First-principles data

Within r2SCAN+rVV10, Cs2PbCeSe4 (P2/m) is found to have an E_f of -1.48 eV/atom.

Within r²SCAN, Pt2MoTi (P4/mmm, No. 123) is found to have an E_f of -0.65 eV/atom.

Within r2SCAN+rVV10, C14H18HgI2N2 (P-1, No. 2) is found to have an E_f of -0.10 eV/atom.

Within r²SCAN, La3Al2RhO9 (P-3m1) is found to have an E_f of -3.17 eV/atom.

Within r2SCAN+U, Ce6PuO12 (R-3) is found to have an E_f of -3.80 eV/atom.

Within r2SCAN+rVV10, VFeSe4 (P2_1/m, No. 11) is found to have an E_f of -0.55 eV/atom.

Within r2SCAN+U+rVV10, PaMnCl6 (P-31m, No. 162) is found to have an E_f of -1.91 eV/atom.

Y4NS3 (I4/mmm, No. 139) was studied in r²SCAN, where its E_f equals -2.09 eV/atom.

Within r²SCAN, BiPd4Mn (C2/m, No. 12) is found to have an E_f of -0.29 eV/atom.

Pt4Ca3Ge4 (Immm, No. 71) was studied in r²SCAN, where its E_f equals -0.84 eV/atom.

Pd6InSb2 (P-62m) was studied in r²SCAN, where its E_f equals -0.48 eV/atom.

Within r²SCAN, Ga2Ca2BaGe2 (Immm, No. 71) is found to have an E_f of -0.69 eV/atom.

InAg6Ba12 (Im-3, No. 204) was studied in r²SCAN, where its E_f equals -0.22 eV/atom.

C4H4Al2Br6N2 (P21/c) was studied in r2SCAN+rVV10, where its E_f equals -0.60 eV/atom.

AuInAs2 (P2/m) was studied in r²SCAN, where its E_f equals -0.08 eV/atom.

Within r2SCAN+rVV10, C13H15NO6 (P-1, No. 2) is found to have an E_f of -0.43 eV/atom.